Simulation summary

a NH-decorated O vacancy near the interface of amorphous Al2O3 on a β-Ga2O3(-201) substrate (1.1 Å into the β-Ga2O3 from interface 1) was studied in HISS (remark: one site in one model; not checked against measurements), where its passivation reaction energy (negative if exothermic) exchanging atoms with N2 molecules and H2 molecules (Fermi level at mid-gap of β-Ga2O3) equals -1.19 eV and its passivation reaction energy (negative if exothermic) from NH3, releasing H2 (Fermi level at mid-gap of β-Ga2O3) equals 0.03 eV. Within HSE, an As dangling bond (backed by one Al, one Ga and one In) with added NH2 near the interface of Al2O3 on As-terminated In0.5Ga0.5As(001) (1.1 Å into the In0.5Ga0.5As from interface 1, the upper As-terminated (001) face of In0.5Ga0.5As against Al2O3) (remark: one site in one model; the site was built around H, so may be tight; a lower structure may be missing; the passivant also bonds to other atoms; not checked against measurements) is found to have a passivation reaction energy (negative if exothermic) exchanging atoms with N2 molecules and H2 molecules (Fermi level at mid-gap of In0.5Ga0.5As) of -1.04 eV and a passivation reaction energy (negative if exothermic) from NH3, releasing 1/2 H2 (Fermi level at mid-gap of In0.5Ga0.5As) of 0.08 eV.